DFT results

ordered Fe2Ga0.5Al0.5B2 (Cmmm) was studied in PBEsol, where its calculated band gap equals 0.0 eV.
Within PBEsol, HfWO5 (I4mm) is found to have an effective mass of electrons of 0.43 m_0.
Within PBE, rock-salt ScS (Fm-3m) (+4.5% biaxial strain in the (111) plane) is found to have a mean density of states in a window of roughly ±0.2 eV centred on EF of 0.547 states/eV per atom, a mean Fermi speed of 6.784 10⁵ m/s, an elastic strain energy of 29.40 meV per atom and a mean in-plane stress σ∥ (positive = tensile) of 5.982 GPa.
Within PBEsol, TiSi2O6 (C2) (+1% biaxial strain in the (100) plane) is found to have a calculated minimum direct energy gap of 4.312 eV.
Within SCAN, KBiNb2O6 (P4/mmm) (at 5 GPa) is found to have a calculated band gap of 0.0 eV.
Within SevenNet-0 (machine-learned potential), naquite (FeSi) is found to have a lowest zone-centre optic mode frequency (negative when imaginary) of 116.8 cm^-1.
Ba2ZrS4 (I4/mmm) (+1% biaxial strain in the (001) plane, other dimensions held) was studied in LDA, where its lowest zone-centre optic mode frequency (negative when imaginary) equals -39.70 cm^-1.
cubic Mg2Ge was studied in LDA, where its average volume per atom equals 21 Å³ per atom.